{"formula": "wurtzite gallium nitride", "sg": "#186", "case": "vacancy–Sn defect pair (V_Ga–Sn_Ga), charge +1, spin 3/2, about Cs symmetry, nucleus: Ga with 4 N at 1.92 to 1.95 Å, 3.91 Å from the atom with the most spin, mean of 2 alike", "xc": "HSE06", "remark": "the ground state is unsure; the isotropic part lacks core polarization", "⁶⁹Ga A-tensor eigenvalue of least magnitude [MHz]": -35.4, "⁶⁹Ga principal hyperfine coupling constant (second largest in magnitude) [MHz]": -35.4, "gallium-69 hyperfine parameter along the principal axis of strongest coupling [MHz]": -36.6}
{"formula": "bare Al(111) surface", "case": "ordered monolayer of the carboxylic acid C13H23F3O2 (R-COOH → RCOO* + ½ H2, R = 12,12,12-trifluorododecyl), 3.63 molecules per nm², 1 per cell", "xc": "optB88-vdW on rev-vdW-DF2 geometries", "remark": "not checked against measurements; a thicker slab binds a little more weakly", "ΔE_rxn per molecule (vs uncoated surface + gas, negative if favourable) [eV]": -3.32}
{"formula": "the aqueous cleavage of the Si-Si bond of Si(OH)3-Si(SiH3)2GeH3 (a cluster model of SiGe) by HF", "case": "3 further explicit waters, etchant at 1 mol/L, associative path", "xc": "ωB97M-V/C-PCM//B3LYP-D4", "remark": "this method missed its lab check; in ωB97M-V/SMD it lies below a neighboring minimum, so is no barrier from that side", "Gibbs energy ΔG of transition state 3 (hydrogen transfer step) with respect to infinitely separated reactants at 25 °C [kJ/mol]": 34.0}
{"formula": "carbon", "sg": "#227", "case": "Ge on C's site at the Frank partial of interstitial type, Burgers vector 1/3⟨111⟩, line along ⟨110⟩, fault plane (111), core structure: 5/7 ring, with every atom fourfold, one defect per 10.1 Å of line", "xc": "r²SCAN", "d_min(Ge–X) in bulk, X = any neighboring atom, charge state 0 [Å]": 1.77, "Löwdin atomic charge on Ge in the bulk (q = 0) [e]": 1.05, "relaxation volume Ω_rel in the bulk for charge state 0 [Å³]": 11.0}
{"formula": "nitrogen substituting for oxygen together with added hydrogen near the amorphous HfO₂/amorphous InGaZn₄O₇ interface", "case": "0.5 Å into the amorphous InGaZn4O7 from interface 1", "xc": "TASK", "remark": "one site in one model; the glass itself may hold the carrier; the passivant doesn't stay bonded at the defect; includes a wider rearrangement of the stack; its depth differs with its charge; the same calculation in HSE06 missed its lab check", "thermodynamic transition level ε(+3/+2) relative to the valence band maximum of amorphous InGaZn₄O₇ [eV]": 0.55, "thermodynamic transition level ε(+3/0) relative to the valence band maximum of amorphous InGaZn₄O₇ [eV]": 0.56}
{"formula": "titanium diboride", "sg": "#191", "case": "Os diffusion by exchange with a vacancy, on Ti's site, paired with a vacancy of Ti", "xc": "PBEsol on r2SCAN geometries", "remark": "not checked against measurements; activation energies built on it missed their lab check", "Em in the (001) plane [eV]": 6.19, "Em (3D), upper bound [eV]": 9.17, "maximum saddle-point energy of the dopant-moving jumps, with the lowest dopant–vacancy pair as zero [eV]": 6.19}
{"formula": "amorphous InGaZnO_x (In/Ga/Zn molar ratio 2/3/1)", "case": "O atom (neighbours Ga at 1.87 Å (which has 6 O), In at 2.08 Å (6 O), In at 2.12 Å (5 O); 3.84 Å from the defect) at an O vacancy (charge +2; the missing O was bonded to 2 In and 2 Zn; nearest metals In at 1.8 Å, Zn at 2.0 Å, Zn at 2.3 Å, In at 3.0 Å and Ga at 3.3 Å), 1 eV broadening, energy scale calibrated to ZnO's measured peak", "xc": "r2SCAN with half a core hole", "remark": "such values missed their lab check; a learned potential made the glass", "O K-edge absorption onset at a cross section of 0.25 Mb [eV]": 531.58, "O K-edge XAS intensity-weighted average energy (IWAE, 528–548 eV) [eV]": 539.01, "position of the 1st of 5 absorption peaks at the O K edge [eV]": 533.1, "energy position of oxygen K-edge XANES peak 2 of 5 [eV]": 534.7, "O K-edge absorption peak energy (3rd of 5 peaks) [eV]": 537.3, "4th peak energy in O K-XANES (of 5 peaks) [eV]": 540.3}
{"formula": "HZO", "sg": "#7", "case": "substitutional Rh on the Hf site, polar orthorhombic phase, Hf and Zr in alternate (001) planes, charge 0, spin 1/2, about C1 symmetry, nucleus: Zr with 7 O at 2.06 to 2.29 Å, 3.62 Å from the atom with the most spin", "xc": "PBEsol on HSE06 geometries", "∫(ρ↑ − ρ↓) dV over the atom's Voronoi cell [electrons]": 0.009}